Relaxed structures from a DFT study of Pd on Zr's site in HfZrO4 (P-1)

They can include metastable forms and reference structures, such as a clean host or a free molecule. Learned potentials proposed many of the starting structures, and made any amorphous part.

A periodic cell (Hf12O48PdZr11, charge -2), relaxed in r2SCAN with forces of up to 0.18 eV/Å left:
72
Lattice="-6.0065 5.1987 -5.2178 -6.0416 -5.2094 -5.2139 -3.3502 0.0228 10.493" pbc="T T T"
O -8.439 -0.801 -6.897
Hf -7.349 -2.393 -6.291
Hf -7.318 2.849 -6.294
O -9.065 1.916 -6.072
Pd -9.96 0.165 -5.985
O -10.977 -1.421 -5.263
O -6.271 -3.944 -5.166
O -6.259 1.274 -5.093
O -11.41 1.277 -5.046
O -8.088 -1.789 -4.355
O -8.069 3.494 -4.396
Hf -9.828 -2.85 -4.1
Hf -9.759 2.405 -4.128
Zr -12.045 -0.249 -3.671
Zr -6.899 -0.247 -3.667
O -8.583 0.912 -3.364
O -5.45 3.7 -2.772
O -10.442 -1.362 -2.682
O -5.274 -1.343 -2.694
O -6.04 -3.729 -2.626
O -10.928 1.336 -2.448
O -5.816 1.276 -2.449
O -7.623 -0.9 -1.757
O -2.45 -0.811 -1.781
O -12.75 -0.856 -1.737
O -7.639 4.333 -1.74
Zr -14.501 0.248 -1.481
Zr -9.359 0.213 -1.463
Zr -4.228 0.206 -1.484
Hf -6.428 -2.446 -1.103
Hf -6.446 2.819 -1.1
O -8.212 -3.448 -0.784
O -8.169 1.729 -0.765
O -3.049 1.766 -0.809
O -10.038 -1.272 -0.06
O -4.897 -1.288 -0.085
O -5.361 1.238 0.145
O -10.496 1.285 0.159
O -7.222 3.46 0.847
O -12.34 -1.783 0.893
O -7.214 -1.76 0.853
Hf -8.95 -2.793 1.122
Hf -8.93 2.384 1.12
Zr -6.032 -0.24 1.538
Zr -11.278 -0.168 1.628
Zr -0.806 -0.192 1.578
O -12.914 0.877 1.655
O -7.775 -4.337 1.805
O -2.667 0.814 1.793
O -7.768 0.861 1.821
O -4.45 -1.369 2.52
O -9.543 3.873 2.52
O -9.568 -1.348 2.561
O -10.08 -3.822 2.745
O -10.049 1.396 2.779
O -4.947 1.369 2.763
O -6.734 -0.843 3.478
Zr -8.493 0.227 3.75
Zr -3.339 0.229 3.723
Hf -5.584 -2.388 4.174
Hf -5.561 2.825 4.191
O -7.334 -3.39 4.383
O -7.293 1.759 4.436
O -4.005 -1.27 5.132
O -9.078 3.957 5.14
O -9.134 -1.254 5.181
O -4.48 1.286 5.363
O -6.322 -1.726 6.074
Hf -8.07 -2.836 6.385
Hf -8.048 2.392 6.371
Zr -5.143 -0.209 6.769
O -6.871 0.879 7.063

A periodic cell (Hf12O48PdZr11), relaxed in r2SCAN with forces of up to 0.11 eV/Å left:
72
Lattice="-6.0065 5.1987 -5.2178 -6.0416 -5.2094 -5.2139 -3.3502 0.0228 10.493" pbc="T T T"
O -8.47 -0.883 -7.018
Pd -10.18 0.093 -6.977
Hf -7.359 -2.418 -6.28
Hf -7.415 2.754 -6.322
O -9.164 1.633 -6.042
O -10.92 -1.144 -5.365
O -6.284 -3.932 -5.065
O -6.254 1.259 -5.111
O -11.55 1.448 -4.887
O -8.136 3.42 -4.453
O -8.104 -1.752 -4.396
Hf -9.834 -2.789 -4.113
Hf -9.869 2.339 -4.115
Zr -12.039 -0.161 -3.678
Zr -6.932 -0.223 -3.684
O -8.649 0.873 -3.391
O -10.475 -1.353 -2.708
O -5.349 -1.37 -2.709
O -5.237 3.869 -2.726
O -5.82 1.401 -2.496
O -5.795 -3.915 -2.422
O -10.932 1.341 -2.395
O -12.793 -0.884 -1.755
O -7.629 -0.884 -1.771
O -2.532 -0.89 -1.794
O -7.641 4.298 -1.83
Zr -9.328 0.233 -1.467
Zr -4.247 0.239 -1.508
Zr -14.51 0.21 -1.448
Hf -6.425 2.869 -1.054
Hf -6.44 -2.418 -1.029
O -8.193 -3.477 -0.772
O -8.145 1.755 -0.756
O -3.053 1.756 -0.801
O -10.03 -1.277 -0.086
O -4.91 -1.229 -0.096
O -5.364 1.336 0.137
O -10.472 1.29 0.184
O -12.353 -1.713 0.84
O -7.279 -1.674 0.822
O -7.183 3.506 0.82
Hf -8.938 -2.821 1.122
Hf -8.899 2.409 1.13
Zr -11.099 -0.229 1.543
Zr -6.03 -0.213 1.542
Zr -0.926 -0.247 1.506
O -2.628 0.887 1.789
O -7.8 -4.313 1.868
O -12.858 0.908 1.856
O -7.741 0.913 1.855
O -9.58 -1.358 2.545
O -4.461 -1.361 2.517
O -9.576 3.842 2.545
O -10.096 -3.849 2.8
O -10.059 1.35 2.773
O -4.923 1.363 2.755
O -6.762 -0.89 3.461
Zr -3.353 0.228 3.721
Zr -8.477 0.231 3.758
Hf -5.579 -2.383 4.182
Hf -5.56 2.84 4.152
O -7.292 -3.485 4.514
O -7.266 1.737 4.466
O -4.009 -1.266 5.137
O -9.13 -1.277 5.169
O -9.163 3.915 5.159
O -4.476 1.29 5.375
O -6.334 -1.73 6.08
Hf -8.017 2.395 6.332
Hf -8.067 -2.777 6.383
Zr -5.133 -0.209 6.786
O -6.867 0.889 7.062

A periodic cell (Hf12O48PdZr11, charge -4), relaxed in r2SCAN with forces of up to 0.24 eV/Å left:
72
Lattice="-6.0065 5.1987 -5.2178 -6.0416 -5.2094 -5.2139 -3.3502 0.0228 10.493" pbc="T T T"
Pd -9.678 1.047 -7.447
O -8.429 -0.988 -7.068
Hf -7.352 -2.402 -6.318
Hf -7.359 2.803 -6.248
O -8.946 1.753 -5.761
O -6.309 -3.97 -5.19
O -10.986 -1.383 -5.172
O -6.233 1.248 -5.051
O -11.473 1.388 -4.924
O -8.096 -1.764 -4.373
O -8.079 3.505 -4.331
Hf -9.841 -2.789 -4.121
Hf -9.799 2.351 -4.061
Zr -11.996 -0.213 -3.704
Zr -6.914 -0.249 -3.64
O -8.608 0.872 -3.294
O -5.44 3.711 -2.759
O -5.302 -1.325 -2.698
O -6.146 -3.705 -2.648
O -10.413 -1.346 -2.641
O -10.918 1.333 -2.387
O -5.808 1.299 -2.429
O -2.478 -0.865 -1.775
O -7.603 -0.896 -1.707
O -12.715 -0.829 -1.705
O -7.624 4.359 -1.709
Zr -4.237 0.197 -1.481
Zr -14.456 0.242 -1.432
Zr -9.335 0.212 -1.404
Hf -6.395 -2.475 -1.06
Hf -6.395 2.872 -1.045
O -8.202 -3.438 -0.763
O -3.055 1.736 -0.801
O -8.149 1.754 -0.741
O -4.858 -1.284 -0.075
O -10.03 -1.28 -0.044
O -5.367 1.236 0.143
O -10.493 1.306 0.195
O -12.288 -1.898 0.894
O -7.213 -1.726 0.878
O -7.247 3.496 0.873
Hf -8.923 -2.808 1.149
O -13.206 0.549 1.06
Hf -8.919 2.397 1.147
Zr -6.016 -0.224 1.547
Zr -11.318 -0.222 1.622
Zr -0.812 -0.202 1.563
O -7.8 -4.378 1.808
O -2.685 0.827 1.802
O -7.732 0.878 1.819
O -9.549 3.877 2.539
O -9.452 -1.357 2.551
O -4.449 -1.362 2.553
O -10.1 -3.841 2.741
O -9.975 1.381 2.814
O -4.945 1.391 2.754
O -6.671 -0.762 3.512
Zr -3.326 0.245 3.722
Zr -8.477 0.22 3.754
O -7.413 -3.229 4.218
Hf -5.583 -2.374 4.174
Hf -5.549 2.821 4.19
O -7.303 1.782 4.423
O -9.105 3.908 5.141
O -9.151 -1.254 5.191
O -4 -1.261 5.152
O -4.467 1.273 5.358
O -6.319 -1.763 6.068
Hf -8.087 -2.818 6.315
Hf -8.045 2.39 6.385
Zr -5.122 -0.218 6.786
O -6.88 0.833 7.052

A periodic cell (Hf12O48PdZr11, charge -3, atomic moments summing to 1 μB), relaxed in r2SCAN with forces of up to 0.14 eV/Å left:
72
Lattice="-6.0065 5.1987 -5.2178 -6.0416 -5.2094 -5.2139 -3.3502 0.0228 10.493" pbc="T T T"
O -8.367 -0.876 -6.977
Hf -7.33 -2.403 -6.296
Hf -7.331 2.85 -6.281
O -9.072 1.987 -6.075
Pd -9.972 0.131 -5.963
O -6.252 -3.962 -5.159
O -11.035 -1.486 -5.181
O -6.257 1.267 -5.089
O -11.55 1.389 -4.964
O -8.054 3.491 -4.37
O -8.072 -1.802 -4.347
Hf -9.765 2.372 -4.17
Hf -9.828 -2.841 -4.097
Zr -6.901 -0.252 -3.659
Zr -12.025 -0.23 -3.69
Zr -6.806 4.998 -3.634
O -8.567 0.917 -3.347
O -5.443 3.696 -2.756
O -10.423 -1.361 -2.661
O -5.265 -1.345 -2.691
O -6.035 -3.729 -2.625
O -10.919 1.316 -2.432
O -5.814 1.276 -2.444
O -7.619 -0.895 -1.755
O -2.436 -0.779 -1.772
O -12.744 -0.854 -1.743
O -7.635 4.34 -1.728
Zr -14.492 0.242 -1.482
Zr -9.355 0.21 -1.455
Zr -4.227 0.208 -1.477
Hf -6.42 -2.454 -1.09
Hf -6.452 2.818 -1.076
O -8.226 -3.437 -0.797
O -3.05 1.77 -0.802
O -8.162 1.722 -0.747
O -4.89 -1.274 -0.086
O -10.05 -1.271 -0.05
O -5.364 1.214 0.147
O -10.487 1.29 0.161
O -7.245 -1.709 0.838
O -7.273 3.495 0.849
O -12.346 -1.793 0.881
Hf -8.939 -2.795 1.121
Hf -8.932 2.385 1.132
Zr -6.026 -0.247 1.54
Zr -11.269 -0.192 1.636
O -12.909 0.861 1.629
O -7.79 -4.337 1.812
O -2.666 0.805 1.795
O -7.749 0.882 1.839
O -4.452 -1.385 2.518
O -9.55 3.874 2.528
O -9.477 -1.361 2.554
O -10.086 -3.824 2.748
O -10.048 1.389 2.788
O -4.944 1.371 2.762
O -6.716 -0.835 3.495
Zr -8.489 0.22 3.75
Zr -3.34 0.226 3.721
Hf -5.572 -2.397 4.173
Hf -5.561 2.826 4.188
O -7.332 -3.384 4.376
O -7.294 1.761 4.436
O -4.008 -1.267 5.133
O -9.124 -1.26 5.189
O -9.065 3.953 5.151
O -4.484 1.284 5.364
O -6.313 -1.737 6.086
Hf -8.064 -2.842 6.391
Hf -8.052 2.392 6.375
Zr -5.142 -0.206 6.773
O -6.875 0.874 7.057

A periodic cell (Hf12O48PdZr11, charge -1, atomic moments summing to 1 μB), relaxed in r2SCAN with forces of up to 0.12 eV/Å left:
72
Lattice="-6.0065 5.1987 -5.2178 -6.0416 -5.2094 -5.2139 -3.3502 0.0228 10.493" pbc="T T T"
O -8.454 -0.884 -7.01
Pd -10.178 0.083 -6.979
Hf -7.354 -2.41 -6.281
Hf -7.407 2.78 -6.299
O -9.103 1.766 -5.993
O -10.936 -1.201 -5.343
O -6.276 -3.928 -5.076
O -6.256 1.26 -5.099
O -11.533 1.441 -4.887
O -8.105 -1.754 -4.397
O -8.113 3.472 -4.414
Hf -9.846 -2.783 -4.119
Hf -9.828 2.348 -4.13
Zr -12.031 -0.173 -3.692
Zr -6.921 -0.239 -3.671
O -8.633 0.872 -3.382
O -5.394 3.741 -2.777
O -5.331 -1.391 -2.702
O -10.467 -1.349 -2.699
O -5.826 1.315 -2.469
O -5.808 -3.92 -2.437
O -10.926 1.337 -2.397
O -12.783 -0.875 -1.758
O -7.635 -0.907 -1.771
O -2.509 -0.862 -1.799
O -7.66 4.317 -1.789
Zr -14.51 0.215 -1.46
Zr -9.334 0.226 -1.466
Zr -4.242 0.231 -1.5
Hf -6.435 2.858 -1.071
Hf -6.427 -2.436 -1.035
O -8.194 -3.47 -0.767
O -8.152 1.744 -0.758
O -3.051 1.756 -0.802
O -10.04 -1.276 -0.077
O -4.91 -1.231 -0.094
O -5.366 1.32 0.142
O -10.476 1.289 0.181
O -12.366 -1.722 0.85
O -7.272 -1.679 0.822
O -7.2 3.503 0.821
Hf -8.936 -2.817 1.121
Hf -8.907 2.41 1.129
Zr -6.029 -0.215 1.539
Zr -0.903 -0.236 1.526
Zr -11.122 -0.228 1.56
O -12.837 0.919 1.818
O -7.747 0.907 1.846
O -2.633 0.902 1.805
O -7.796 -4.315 1.85
O -9.558 -1.355 2.546
O -4.463 -1.355 2.515
O -9.565 3.86 2.523
O -10.093 -3.838 2.789
O -10.053 1.364 2.779
O -4.941 1.374 2.754
O -6.76 -0.881 3.461
Zr -3.357 0.238 3.717
Zr -8.483 0.234 3.754
Hf -5.578 -2.383 4.174
Hf -5.57 2.841 4.159
O -7.276 1.743 4.449
O -7.299 -3.466 4.484
O -4.015 -1.266 5.131
O -9.138 3.935 5.138
O -9.127 -1.271 5.175
O -4.479 1.295 5.372
O -6.334 -1.724 6.071
Hf -8.043 2.381 6.34
Hf -8.058 -2.797 6.386
Zr -5.135 -0.208 6.78
O -6.87 0.887 7.059

A periodic cell (Hf12O48PdZr11, charge -1, atomic moments summing to 1 μB), relaxed in r2SCAN with forces of up to 0.18 eV/Å left:
72
Lattice="-6.0065 5.1987 -5.2178 -6.0416 -5.2094 -5.2139 -3.3502 0.0228 10.493" pbc="T T T"
O -8.464 -0.847 -6.995
Pd -10.172 0.146 -7.001
Hf -7.371 -2.396 -6.281
Hf -7.405 2.775 -6.302
O -9.136 1.728 -6.045
O -10.956 -1.292 -5.226
O -6.28 -3.927 -5.079
O -6.258 1.269 -5.101
O -11.535 1.411 -4.898
O -8.099 -1.765 -4.378
O -8.108 3.435 -4.417
Hf -9.856 -2.779 -4.107
Hf -9.846 2.337 -4.129
Zr -12.03 -0.193 -3.67
Zr -6.921 -0.231 -3.675
O -8.644 0.86 -3.395
O -10.453 -1.355 -2.653
O -5.332 -1.379 -2.707
O -5.288 3.816 -2.714
O -5.823 1.366 -2.478
O -5.787 -3.904 -2.442
O -10.925 1.341 -2.407
O -7.613 -0.886 -1.755
O -2.512 -0.862 -1.786
O -7.631 4.314 -1.789
O -12.775 -0.86 -1.728
Zr -14.513 0.226 -1.459
Zr -9.329 0.228 -1.463
Zr -4.245 0.23 -1.5
Hf -6.427 -2.434 -1.03
Hf -6.419 2.86 -1.034
O -8.197 -3.46 -0.774
O -8.146 1.75 -0.757
O -3.065 1.767 -0.805
O -10.027 -1.267 -0.06
O -4.901 -1.252 -0.095
O -5.37 1.284 0.143
O -10.474 1.296 0.161
O -7.261 -1.699 0.839
O -7.234 3.506 0.839
O -12.338 -1.752 0.869
Hf -8.94 -2.815 1.133
Hf -8.917 2.41 1.128
Zr -6.031 -0.218 1.541
Zr -0.896 -0.237 1.532
Zr -11.127 -0.212 1.55
O -12.822 0.925 1.645
O -7.813 -4.34 1.84
O -7.758 0.897 1.839
O -2.623 0.872 1.798
O -4.457 -1.364 2.514
O -9.574 3.855 2.546
O -9.564 -1.356 2.559
O -10.105 -3.835 2.791
O -10.066 1.364 2.774
O -4.931 1.371 2.753
O -6.743 -0.848 3.472
Zr -3.343 0.234 3.717
Zr -8.484 0.239 3.754
Hf -5.576 -2.375 4.165
Hf -5.559 2.837 4.174
O -7.334 -3.403 4.417
O -7.285 1.761 4.452
O -4.007 -1.259 5.134
O -9.139 -1.256 5.172
O -9.136 3.935 5.165
O -4.475 1.295 5.371
O -6.329 -1.709 6.06
Hf -8.052 -2.779 6.355
Hf -8.032 2.399 6.351
Zr -5.134 -0.201 6.784
O -6.88 0.877 7.054

A periodic cell (Hf12O48PdZr11, charge -4), relaxed in r2SCAN with forces of up to 0.18 eV/Å left:
72
Lattice="-6.0065 5.1987 -5.2178 -6.0416 -5.2094 -5.2139 -3.3502 0.0228 10.493" pbc="T T T"
O -8.389 -1.015 -7.11
Hf -7.314 -2.431 -6.314
Hf -7.362 2.842 -6.273
O -9.053 1.872 -6.031
Pd -9.588 -0.069 -5.522
O -6.235 -3.99 -5.173
O -11.049 -1.482 -5.171
O -6.247 1.273 -5.089
O -8.097 3.521 -4.418
O -7.988 -1.911 -4.294
Hf -9.83 2.317 -4.206
Hf -9.818 -2.826 -4.098
Zr -11.969 -0.179 -3.754
Zr -6.947 -0.229 -3.674
O -8.498 1.042 -3.236
O -5.464 3.698 -2.769
O -10.394 -1.359 -2.652
O -5.279 -1.334 -2.719
O -6.035 -3.743 -2.634
O -10.923 1.308 -2.425
O -5.802 1.279 -2.446
O -12.74 -0.854 -1.792
O -7.637 -0.879 -1.776
O -2.483 -0.837 -1.814
O -7.659 4.328 -1.75
Zr -14.478 0.229 -1.51
Zr -4.241 0.215 -1.486
Zr -9.35 0.232 -1.447
Hf -6.438 -2.445 -1.119
Hf -6.459 2.828 -1.078
O -8.254 -3.422 -0.825
O -3.039 1.745 -0.79
O -8.135 1.709 -0.701
O -10.079 -1.254 -0.05
O -4.893 -1.262 -0.114
O -5.366 1.223 0.14
O -10.477 1.318 0.155
O -5.681 -3.667 0.295
O -12.387 -1.756 0.818
O -7.308 -1.617 0.787
O -7.29 3.54 0.817
Hf -8.936 -2.783 1.105
Hf -8.916 2.399 1.135
Zr -6.031 -0.241 1.523
Zr -11.281 -0.195 1.617
Zr -0.824 -0.215 1.565
O -12.892 0.899 1.621
O -7.802 -4.313 1.8
O -2.689 0.788 1.791
O -7.733 0.925 1.862
O -9.432 -1.367 2.543
O -4.486 -1.392 2.51
O -9.564 3.877 2.518
O -10.098 -3.84 2.746
O -10.06 1.375 2.789
O -4.951 1.377 2.752
O -6.726 -0.834 3.477
Zr -8.494 0.224 3.743
Zr -3.356 0.229 3.707
Hf -5.58 -2.388 4.162
Hf -5.568 2.843 4.164
O -7.335 -3.386 4.361
O -7.288 1.752 4.432
O -4.021 -1.255 5.123
O -9.078 3.937 5.128
O -9.138 -1.257 5.162
O -4.494 1.296 5.358
O -6.338 -1.713 6.056
Hf -8.086 -2.84 6.382
Hf -8.054 2.398 6.364
Zr -5.148 -0.207 6.757
O -6.857 0.904 7.06

A periodic cell (Hf24O96PdZr23, charge -2), relaxed in r2SCAN with forces of up to 0.11 eV/Å left:
144
Lattice="4.2063 -10.4216 -5.2528 -4.2767 -10.3946 5.2606 -6.9153 -0.0147 -10.4522" pbc="T T T"
Zr -3.525 -10.631 -14.135
O -2.705 -8.95 -13.128
O -4.294 -6.119 -12.264
O -4.353 -11.302 -12.245
Hf -3.152 -12.813 -11.599
Hf -3.092 -7.663 -11.608
O -4.884 -13.892 -11.269
Pd -0.624 -10.257 -11.265
O -4.865 -8.679 -11.274
O -6.749 -16.896 -10.566
O -6.728 -11.701 -10.561
O -6.695 -6.503 -10.561
O -6.662 -1.297 -10.587
O -1.638 -11.847 -10.545
O -2.073 -9.14 -10.331
O -3.925 -17.361 -9.652
O -3.935 -12.155 -9.66
O -3.873 -6.983 -9.653
Hf -5.628 -13.238 -9.366
Hf -5.589 -8.046 -9.37
Hf -0.439 -8.02 -9.41
Hf -5.604 -2.85 -9.358
Hf -5.669 -18.473 -9.344
Zr -2.737 -15.857 -8.953
Zr -2.695 -5.461 -8.956
Zr -7.846 -15.858 -8.913
Zr -2.708 -10.671 -8.948
Zr -7.836 -10.644 -8.918
Zr -7.817 -5.448 -8.918
O -4.454 -14.735 -8.657
O -4.438 -9.561 -8.654
O 0.744 -9.504 -8.653
O -4.428 -4.377 -8.665
O -1.108 -11.774 -7.961
O -1.093 -6.58 -7.978
O -6.364 -1.512 -8.013
O -6.23 -16.938 -7.942
O -6.255 -11.777 -7.945
O -6.237 -6.602 -7.949
O -6.765 -14.256 -7.704
O -1.615 -14.255 -7.733
O -6.747 -9.078 -7.71
O -1.594 -9.075 -7.731
O -6.733 -3.939 -7.699
O -3.397 -16.422 -7.002
O -8.553 -11.28 -6.985
O -3.427 -11.297 -7.023
O 1.71 -11.293 -7.045
O -8.542 -6.081 -7.006
O -3.401 -6.106 -7.025
Zr -0.018 -10.193 -6.758
Zr -5.173 -15.394 -6.734
Zr -5.173 -10.205 -6.722
Zr -5.141 -5.008 -6.735
Hf -2.261 -17.982 -6.328
Hf -7.394 -12.802 -6.279
Hf -2.26 -12.804 -6.309
Hf -7.388 -7.61 -6.293
Hf -2.234 -7.616 -6.325
O -4.01 -18.895 -6.092
O 1.166 -8.669 -6.051
O -9.137 -8.617 -6.083
O -9.116 -13.884 -6.025
O -3.987 -13.858 -6.022
O -3.953 -8.692 -6.03
O -3.943 -3.479 -6.034
O -0.673 -6.497 -5.356
O -5.838 -16.889 -5.324
O -0.683 -16.885 -5.343
O -5.84 -11.69 -5.317
O -0.691 -11.692 -5.344
O -5.794 -6.507 -5.334
O -6.301 -14.342 -5.092
O -1.163 -14.329 -5.115
O -6.286 -9.135 -5.1
O -1.148 -9.14 -5.116
O -6.268 -3.969 -5.098
O -1.127 -3.943 -5.115
O -3.003 -17.326 -4.404
O -8.139 -12.207 -4.359
O -3.016 -12.147 -4.409
O 2.121 -12.145 -4.448
O -2.987 -6.965 -4.418
O 2.138 -6.957 -4.442
O -2.957 -1.787 -4.381
Hf 0.427 -13.214 -4.15
Hf -4.755 -13.206 -4.118
Hf -4.724 -8.035 -4.137
Hf 0.431 -8.042 -4.145
Hf -4.703 -2.837 -4.128
Zr -1.824 -15.819 -3.7
Zr -1.816 -10.637 -3.703
Zr -1.792 -5.444 -3.71
Zr -7.079 -10.589 -3.63
O -8.717 -9.544 -3.605
O 1.567 -14.751 -3.451
O 1.545 -9.577 -3.458
O -3.563 -14.721 -3.418
O -3.548 -9.544 -3.425
O -3.527 -4.363 -3.432
O -0.249 -16.974 -2.732
O -5.367 -11.773 -2.692
O -0.245 -11.775 -2.728
O -5.334 -6.551 -2.725
O -0.211 -6.575 -2.734
O -0.756 -19.461 -2.522
O -5.873 -14.263 -2.473
O -0.731 -14.258 -2.49
O -0.741 -9.054 -2.493
O -5.847 -9.025 -2.49
O -0.696 -3.854 -2.495
O -2.55 -16.478 -1.783
O -2.544 -11.284 -1.777
O -2.511 -6.08 -1.782
O -7.587 -11.202 -1.66
Zr -4.286 -15.39 -1.505
Zr 0.853 -15.394 -1.516
Zr -4.294 -10.192 -1.514
Zr 0.867 -10.186 -1.53
Zr -4.243 -4.977 -1.506
Zr 0.894 -4.997 -1.525
Hf -1.38 -18.005 -1.085
Hf -6.501 -12.787 -1.054
Hf -1.371 -12.799 -1.077
Hf -1.353 -7.601 -1.077
Hf -1.327 -2.376 -1.07
O -3.092 -13.87 -0.788
O -3.082 -8.667 -0.803
O -3.054 -3.457 -0.805
O -4.919 -11.687 -0.078
O -0.309 -19.551 0.055
O -0.289 -14.334 0.126
O -5.4 -9.123 0.125
O -0.265 -9.132 0.122
O -0.25 -3.935 0.117
O -2.118 -12.158 0.834
O -2.1 -6.958 0.824
Hf -3.842 -13.227 1.119
Hf -3.827 -8.02 1.102
Zr -6.059 -10.629 1.546
O -2.671 -14.743 1.814
O -2.664 -9.549 1.788
O -4.474 -11.758 2.524
Zr -3.379 -10.167 3.732

A periodic cell (Hf24O96PdZr23), relaxed in r2SCAN:
144
Lattice="4.2063 -10.4216 -5.2528 -4.2767 -10.3946 5.2606 -6.9153 -0.0147 -10.4522" pbc="T T T"
Zr -3.611 -10.654 -14.176
O -2.456 -9.14 -12.91
O -4.324 -11.314 -12.286
Pd -0.839 -10.328 -12.251
O -4.315 -6.114 -12.268
Hf -3.132 -12.769 -11.54
Hf -3.116 -7.647 -11.517
O -4.865 -13.881 -11.265
O -4.872 -8.688 -11.261
O -6.739 -16.904 -10.563
O -6.72 -11.699 -10.57
O -1.585 -11.572 -10.628
O -6.723 -6.499 -10.57
O -6.689 -1.29 -10.56
O -2.209 -8.986 -10.173
O -3.935 -17.365 -9.652
O -3.889 -12.149 -9.658
O -3.949 -6.899 -9.665
Hf -5.616 -13.229 -9.376
Hf -0.53 -8.094 -9.394
Hf -5.624 -8.022 -9.369
Hf -5.568 -2.839 -9.392
Hf -5.664 -18.415 -9.347
Zr -2.708 -10.59 -8.962
Zr -2.698 -5.448 -8.951
Zr -7.874 -15.846 -8.914
Zr -2.731 -15.84 -8.948
Zr -7.851 -10.638 -8.928
Zr -7.836 -5.431 -8.93
O -4.463 -14.749 -8.665
O 0.689 -9.559 -8.664
O -4.478 -9.539 -8.651
O -4.415 -4.323 -8.651
O -6.265 -11.773 -7.951
O -1.137 -11.78 -7.982
O -6.255 -6.553 -7.951
O -1.133 -6.595 -7.973
O -6.141 -1.351 -7.951
O -6.3 -16.997 -7.943
O -6.765 -14.266 -7.719
O -1.646 -14.272 -7.736
O -6.769 -9.05 -7.71
O -1.601 -9.087 -7.678
O -6.734 -3.815 -7.729
O -3.477 -16.52 -7.045
O -8.572 -11.293 -7.01
O -3.44 -11.289 -7.023
O 1.7 -11.309 -7.043
O -8.564 -6.088 -7.008
O -3.425 -6.083 -7.02
Zr -5.191 -15.398 -6.738
Zr -5.161 -10.186 -6.75
Zr -0.026 -10.205 -6.745
Zr -5.153 -4.975 -6.747
Hf -2.352 -18.062 -6.338
Hf -7.391 -12.802 -6.308
Hf -2.275 -12.8 -6.333
Hf -7.389 -7.591 -6.3
Hf -2.251 -7.601 -6.316
O -4.1 -19.19 -6.061
O -9.108 -13.881 -6.013
O -3.986 -13.89 -6.034
O -9.096 -8.687 -5.976
O -3.975 -8.667 -6.027
O 1.169 -8.691 -6.036
O -3.955 -3.459 -6.034
O -0.75 -16.927 -5.367
O -0.704 -11.707 -5.352
O -5.856 -16.867 -5.33
O -5.812 -11.696 -5.335
O -5.824 -6.473 -5.333
O -0.681 -6.492 -5.349
O -1.183 -14.36 -5.121
O -6.313 -14.326 -5.096
O -6.292 -9.131 -5.099
O -1.154 -9.139 -5.097
O -6.269 -3.892 -5.105
O -1.145 -3.937 -5.122
O -3.082 -17.398 -4.476
O 2.122 -6.94 -4.453
O -3.019 -12.164 -4.418
O 2.112 -12.161 -4.437
O -8.143 -12.129 -4.414
O -3.004 -6.948 -4.414
O -2.969 -1.759 -4.416
Hf 0.383 -13.24 -4.154
Hf -4.73 -13.247 -4.134
Hf -4.72 -8.019 -4.129
Hf 0.409 -8.024 -4.145
Hf -4.703 -2.794 -4.138
Zr -1.861 -15.878 -3.737
Zr -6.891 -10.654 -3.713
Zr -1.827 -10.641 -3.709
Zr -1.816 -5.427 -3.704
O -3.579 -14.768 -3.438
O 1.561 -14.74 -3.44
O -8.653 -9.514 -3.403
O -3.558 -9.54 -3.423
O 1.597 -9.524 -3.436
O -3.552 -4.324 -3.43
O -0.266 -16.976 -2.742
O -5.369 -11.78 -2.712
O -0.242 -11.774 -2.738
O -5.375 -6.574 -2.718
O -0.231 -6.566 -2.735
O -0.761 -19.467 -2.484
O -5.868 -14.265 -2.473
O -0.756 -14.268 -2.506
O -5.857 -9.069 -2.487
O -0.72 -9.06 -2.493
O -0.71 -3.857 -2.503
O -2.579 -16.519 -1.816
O -7.618 -11.28 -1.781
O -2.546 -11.29 -1.788
O -2.542 -6.085 -1.794
Zr -4.292 -15.404 -1.508
Zr 0.839 -15.377 -1.523
Zr -4.273 -10.189 -1.494
Zr 0.858 -10.186 -1.52
Zr -4.277 -4.99 -1.506
Zr 0.885 -5 -1.528
Hf -1.397 -18.002 -1.079
Hf -1.376 -12.805 -1.086
Hf -1.366 -7.593 -1.084
Hf -1.343 -2.398 -1.084
Hf -6.499 -12.819 -1.041
O -3.097 -13.884 -0.797
O -3.081 -8.674 -0.792
O -3.065 -3.475 -0.795
O -4.929 -11.691 -0.091
O -0.305 -19.524 0.15
O -0.279 -14.328 0.117
O -5.41 -9.136 0.135
O -0.279 -9.126 0.118
O -0.239 -3.928 0.109
O -2.127 -12.147 0.814
O -2.127 -6.932 0.812
Hf -3.847 -13.217 1.109
Hf -3.842 -8.015 1.1
Zr -6.07 -10.626 1.55
O -2.68 -14.729 1.815
O -2.666 -9.522 1.819
O -4.475 -11.759 2.529
Zr -3.381 -10.176 3.74
